DFT results

Task: estimate the r²SCAN+rVV10 result for P63/mmc AgAlO2(11-20) on Pnna BiNbO4(100).
Answer: work of separation 1.41 J/m², shortest distance across 1.85 Å and interface dipole -0.309 eV